Simulation summary

crystal  symmetry  system  theory  remark  result
aqueous cleavage of the Si-Si bond of SiH(OH)-SiH2 in the ring SiH(OH)(SiH2)4 (a cluster model of amorphous silicon) by HF2⁻  -  3 added explicit waters, c(etchant) = 1 mol/L, along the associative path  B3LYP-D4/C-PCM  this method missed its lab check  Gibbs energy change at 25 °C on going from the structure at the foot of the ωB97M-V barrier to the one at its top 72.6 kJ/mol
HF adsorbed on Mo/N-terminated β-Mo2N(001)  -  -  r2SCAN+rVV10//rev-vdW-DF2  the same calculation in rev-vdW-DF2 missed its lab check  chemisorption or physisorption energy (negative if bound) -0.60 eV
TiN (titanium nitride)  No. 225  triangular-microfaceted close-packed step (B step) between N-terminated (111) terraces, unreconstructed monolayer-high step on vicinal (332) with 13.8 Å wide terraces, second most favorable edge termination in PBEsol at the midpoint of the chemical potential range, 2-fold N as its least coordinated atom, 0.33 extra N atoms per step repeat over bulk plus terraces, at the 2-fold coordinated N atom with a 2.53 Å bond cutoff  DFT (PBEsol)  -  displacement u_⊥ from the bulk lattice site (normal to the vicinal plane, positive outwards) 0.03 angstrom; average bond length change relative to bulk -14.5 %
V  Im-3m  interstitial C, most stable site, C next to 6 V  DFT (r2SCAN)  run without spin, though r2SCAN would give the crystal moments  energy quantum of the softest of the three localised carbon vibrations with the host held fixed 72 meV; C vibrational energy ħω (middle of three modes, frozen host lattice) 72 meV; energy of the highest of the three local vibrational modes of C in a frozen host lattice 96 meV
unterminated amorphous InGaZnO4  -  reaction H2O → OH* + H* (dissociative adsorption), simulation box cross-sectional area: 1.16 nm2  r2SCAN+rVV10  one patch of a glass that a learned potential made; charges from the smooth valence density  AIM charge of the reacting Zn atom in the transition structure 1.31 e; AIM charge of the reacting H atom in the transition structure 0.64 e
an adlayer of CH on Si-terminated PtSi(011) (axes b < a < c)  -  1.58 nm² cell  optB88-vdW//rev-vdW-DF2  not checked against measurements  ΔE_f per adsorbate at 0.6 nm^-2 vs. CH4(g) and H2(g), mean 2.00 eV
beta-gallium oxide  -  Pt_Ga, Ga site with 6 O ligands, mean bond length 2.00 Å, net spin moment 0 μB when the charge is +1 and 1 μB when it is 0  hybrid DFT (HSE06)  -  (+1/0) donor level above the valence band 3.54 eV; (+1/0) donor level below the conduction band 0.67 eV
gas-phase ion-pair process e⁻ + Sc(NH2)3 → Sc(NH2)2⁺ + NH2⁻ + e⁻  -  -  r2SCAN-D4//ωB97X-D3(BJ)  not checked against measurements  thermodynamic threshold energy at 0 K 9.32 eV
gallium zinc oxide (amorphous, 1 Ga per 5 Zn)  -  O atom (bonded to 1 Ga and 2 Zn; to 4 Zn without the defect; 2.62 Å from the defect) at an O vacancy holding one H (charge +1; as H on metal; the missing O was bonded to 2 Ga and 1 Zn; nearest metals Ga at 1.7 Å, Zn at 1.8 Å, Ga at 3.0 Å, Zn at 3.5 Å and Zn at 3.5 Å)  DFT (r2SCAN)  such values missed their lab check; a learned potential made the glass; includes a lasting rearrangement of the glass  C_Q(¹⁷O) 4.52 MHz; η (EFG) 0.74
interstitial O in amorphous In-Ga-Zn-O with an In:Ga:Zn atomic ratio of 5:1:6  -  at a site where it rests at charge 0 as a peroxide ion, with O bonded to Zn at 2.00 Å, In at 2.18 Å, and O bonded to Zn at 2.05 Å, In at 2.20 Å, In at 2.34 Å, Fermi level at the conduction band minimum, against ½O2  HSE06 (relaxed in HSE06)  a learned potential made the glass; not checked against measurements, and a related check on crystals missed; one site in one model; includes a lasting rearrangement of the glass  formation energy in charge state -1 0.46 eV; formation energy in charge state -2 -0.81 eV
gas-phase reaction Ga(acac) + H2O → Ga(OH) + Hacac  -  acac: acetylacetonato  transition-state theory on PBE0-D3(BJ)//ωB97M-V  not checked against measurements; the saddle lies below the separated products; the barrier from the reactants' complex may be much higher  log10 of the reaction frequency per molecule (s⁻¹) in 100 Pa of co-reactant at 200 °C 1.7; log10 of the reaction frequency per molecule (s⁻¹) in 100 Pa of co-reactant at 300 °C 1.9; log10 of the reaction frequency per molecule (s⁻¹) in 100 Pa of co-reactant at 400 °C 2.0
the reaction cyclo[CH2CH2CH2CHCHCH]* → chd* + H* on Ru(0001)  -  chd: 1,3-cyclohexadiene  RPBE//rev-vdW-DF2  -  intrinsic activation energy of the surface step, from the adsorbed reactant 0.61 eV
gaseous ZnCl(iPr-amd)  -  name: chloro(N,N'-diisopropylacetamidinato)zinc  binary-encounter-Bethe (BEB) theory on Hartree-Fock orbitals with an ωB97M-V threshold  not checked against measurements  50 eV total electron ionisation (EI) cross-section 26.8 Å²; 70 eV total electron ionisation (EI) cross-section 28.9 Å²; 100 eV total electron ionisation (EI) cross-section 28.5 Å²; 200 eV total electron ionisation (EI) cross-section 23.1 Å²; 500 eV total electron ionisation (EI) cross-section 14.0 Å²; 1000 eV total electron ionisation (EI) cross-section 8.60 Å²
germanium-doped 4H-SiC (P6_3mc) containing 3.0×10²¹ cm⁻³ of substitutional Ge_C (6.25% of that sublattice)  -  periodically repeated neutral dopants, h site coordinated by 4 Si, r2SCAN lattice constants of the pristine host, site symmetry 3m, no SOC  TASK on r2SCAN geometries  not checked against measurements; another form is close in energy, and other methods may prefer it; the valence band edge is ill-defined  ΔE on doping of the lowest split VBM level -0.331 eV; weight of the lowest split VBM level in the spectral function 63 %; doping-induced shift of the second-lowest VBM-derived level 1.598 eV; spectral weight of the second-lowest sublevel of the split valence band edge 30 %
alpha-quartz silica  No. 154  Au_i, charge 0, spin 1/2, about C1 symmetry, nucleus: Au with 4 O at 2.33 to 2.65 Å and 1 Si at 2.42 Å, part of the defect and with the most spin  r2SCAN on HSE06 geometries  transition-metal guests' couplings missed their lab check; this charge is never the stable one  isotropic hyperfine parameter a for ¹⁹⁷Au 2395 MHz; gold-197 anisotropic hf parameter b (A∥ = a + 2b) 1.72 MHz
one added water molecule (whole or as two hydroxyls) in amorphous In-Ga oxide (In:Ga = 1:2)  -  at a site beside a void where it rests at charge 0 as two hydroxyls, with O bonded to Ga at 1.85 Å, Ga at 2.02 Å, and O bonded to Ga at 1.84 Å, Ga at 1.87 Å  hybrid DFT (HSE06)  a learned potential made the glass; not checked against measurements, and a related check on crystals missed; one site in one model  dissociation energy ΔE_diss (intact molecule → two hydroxyls) -1.39 eV
reaction Al(acac)(CH3)* → Al(acac)* + CH3* on Al/Sc-terminated Al3Sc(111)  -  acac: acetylacetonate  RPBE//rev-vdW-DF2  this method puts whole depositions too far uphill  energy of reaction with all species adsorbed separately -0.05 eV
indium zinc oxide (amorphous, 1 In per 3 Zn)  -  random atom, without defects  r2SCAN ΔSCF  not checked against measurements; a learned potential made the glass  O 1s core-level shift (CLS) averaged over 32 sites and referenced to the mean O binding energy in the defect-free film 0.02 eV; XPS binding-energy shift of O 1s from the oxygen average in the defect-free film (lowest value among 32 sites) -0.66 eV; highest O 1s core-level shift among 32 sites, relative to the mean O 1s binding energy of the defect-free film 0.57 eV; 1σ of the O 1s CLS (N = 32 sites) 0.29 eV; site-averaged oxygen 1s core-electron binding energy shift (ΔCEBE) for the 6 sites bonded to 2 indium and 2 zinc atoms, relative to the oxygen mean in the defect-free film 0.04 eV; site-averaged oxygen 1s core-electron binding energy shift (ΔCEBE) for the 3 sites bonded to 3 indium and 1 zinc atoms, relative to the oxygen mean in the defect-free film 0.06 eV
one W atom adsorbed on the bare (0001) surface of α-Al2O3  -  -  transition-state theory on PBEsol with r2SCAN+rVV10's prefactor  the same calculation in r2SCAN+rVV10 missed its lab check on barriers; assumes that the spin changes freely along the path  per-path rate constant for hopping in the lowest-barrier direction at 25 °C 1.8e-05 s⁻¹; per-path rate constant for hopping in the lowest-barrier direction at 100 °C 0.058 s⁻¹; per-path rate constant for hopping in the lowest-barrier direction at 250 °C 590 s⁻¹; per-path rate constant for hopping in the lowest-barrier direction at 400 °C 97000 s⁻¹
zincblende Ge0.5Si0.5  No. 216  Ir_Ge  G₀W₀@r2SCAN + r2SCAN relaxation energies  spin-orbit coupling matters here, and is left out; less sure for a partly filled d or f shell; not converged with the cell's size; not checked against measurements  (+1/0) donor level above the valence band 0.40 eV; (0/-1) acceptor level above the valence band 0.86 eV
CH2CH* + O* -> C2H2* + OH* on Mo (111)  -  -  harmonic transition-state theory on RPBE//rev-vdW-DF2  -  common logarithm of the rate constant of the forward reaction in s⁻¹ per site, at 200 °C and unit coverages 4.6; common logarithm of the rate constant of the forward reaction in s⁻¹ per site, at 300 °C and unit coverages 6.1; common logarithm of the rate constant of the forward reaction in s⁻¹ per site, at 400 °C and unit coverages 7.1; 300 °C reverse rate constant per site at unit coverages, log10(k/s⁻¹) 4.2
Sc_Al substitutional defect at the Al3Sc(111)/Ti(0001) coincidence-lattice interface  -  substituting for Al 3.6 Å from the interface plane, one antisite atom per 0.87 nm², matched at 1:4 surface cells, rotated by 0°, Ti strained by -1.6% and -1.6%  DFT (r2SCAN)  not checked against measurements; an idealized interface, with no sites tried inside the Ti  E_seg vs. substitutional solute in bulk Al3Sc (E_seg < 0: segregation favored) -0.14 eV
aqueous cleavage of the Al-O bond of [Al(OH)3-OSi(OH)3]⁻ (a cluster model of a silicate of Al) by acid hydrolysis with H3O⁺  -  3 extra explicit H2O, [etchant] = 1 M, hydrolysis pathway  PBE0-D3(BJ)/SMD//B3LYP-D4  this method missed its lab check; the change with temperature is unreliable; the metal has fewer neighbors than in many solids, so may react far more easily than its film; the metal may hold too few waters; ωB97M-V's barriers on metals are below measured ones; forms with a further bridge, which can be much lower, were left out  log10 of the reaction rate per bond in 1/s from the Eyring equation at 80 °C with 1 M etchant 5.8; log10 of the reaction rate per bond in 1/s from the Eyring equation at 160 °C with 1 M etchant 7.0
the gas-phase reaction H2O + cyclo[OSiH2OSiH2] → HOSiH2OSiH2OH  -  second reactant: a molecular model of a siloxane ring of two Si; surface modeled: silica  ωB97X-D3(BJ)  -  singlet TS entropy relative to isolated reactants (T = 298 K, p = 1 bar) -138.7 J/(mol K); ΔZPE‡ (singlet, relative to separated reactants) 4.3 kJ/mol
Mo3Al  No. 223  freestanding 0.75 nm (111) film, thickness 11 atomic layers, two Al-terminated surfaces, T = 300 K, I ∥ [1-21]  RPBE on rescaled r2SCAN geometries  not checked against measurements  ballistic electrical conductance per unit width with a rigid -0.2 eV shift of the Fermi level 2.74 G₀/nm; ballistic electrical conductance per unit width with a rigid -0.1 eV shift of the Fermi level 2.29 G₀/nm; ballistic electrical conductance per unit width with a rigid +0.1 eV shift of the Fermi level 3.05 G₀/nm; ballistic electrical conductance per unit width with a rigid +0.2 eV shift of the Fermi level 2.75 G₀/nm
CH3Cl adsorbed on Si-terminated TiSi2(111) (Strukturbericht C54)  -  -  detailed balance with unit sticking on r2SCAN+rVV10//rev-vdW-DF2  the same calculation in rev-vdW-DF2 missed its lab check on binding energies  log10(k_des/s⁻¹) at 200 °C 12.1; log10(k_des/s⁻¹) at 300 °C 12.5; log10(k_des/s⁻¹) at 400 °C 12.8
gaseous O2⁻  -  doublet, anion of: oxygen  ωB97X-D3(BJ)  -  charge on each oxygen atom by Hirshfeld partitioning -0.50 e; Hirshfeld spin population per O atom 0.50
SiH(OH)-Si + OH⁻ reaction in water (Si–Si cleavage, (100)-like edge of the H-capped Si10 cage)  -  3 added explicit waters, c(etchant) = 1 mol/L, along the associative path  r2SCAN-D4/SMD//B3LYP-D4  this method missed its lab check  ΔG(separated reactants → product complex) at 25 °C -81.7 kJ/mol
cubic boron phosphide  -  Na_B, μ_i = μ_i(pure element) for every species  hybrid DFT (HSE06)  not converged with the cell's size; not checked against measurements  energy of defect formation with the Fermi level at the gap centre 6.79 eV; lowest-formation-energy charge state at midgap 0.00 e; defect formation energy at the valence band maximum (q = 0) 6.79 eV
Ti6O  P-31m  r2SCAN structure  LAK + Boltzmann transport with a constant mean free path  the same calculation in r2SCAN missed its lab check; the mean Hall coefficient's sign depends on the scattering that is assumed; so anisotropic that a polycrystal's value can lie far from the mean  ordinary R_H at 295 K (H ∥ a, low-field limit, negative if electron-like) -1.17 ×10⁻¹⁰ m³/C; weak-field ordinary Hall constant at 295 K for a c-axis field (positive if hole-like) 2.45 ×10⁻¹⁰ m³/C; ordinary ⟨R_H⟩ (295 K, B → 0, orientation average) 0.036 ×10⁻¹⁰ m³/C
In-Ga-Zn oxide (amorphous, 1:1:4 metal atomic ratio)  -  O atom (bonded to 1 In, 1 Ga and 1 Zn; 3.95 Å from the defect) at interstitial H (charge -1; as a hydroxyl; nearest metals In at 2.4 Å, Zn at 2.5 Å, In at 2.6 Å, Zn at 2.6 Å and Ga at 3.5 Å)  DFT (r2SCAN)  not checked against measurements; a learned potential made the glass; it may ionize in a larger cell; metals trap two of the electrons, and in HSE06 such forms are almost never as stable as charge +1; without the cell's charged background, about 0.2 eV higher per unit of positive charge; with the core hole its sign may differ  initial-state O 1s core-level binding energy shift relative to the O average in the defect-free film -0.25 eV; initial-state O 1s core-level binding energy shift relative to the same atom in the defect-free structure -0.01 eV
the aqueous cleavage of the Si-N bond of Si(OH)3-NH2 (a cluster model of silicon nitride) by water  -  2 further explicit waters, in pure water, associative path  DLPNO-CCSD(T)/CBS//B3LYP-D4 plus ωB97M-V/SMD solvation  this method missed its lab check; the change with temperature is unreliable; ωB97M-V's Si-N barriers are far below those from measured etch rates  per-bond log10 TST rate (rate in s⁻¹) in water alone at T = 80 °C 1.3; per-bond log10 TST rate (rate in s⁻¹) in water alone at T = 160 °C 1.7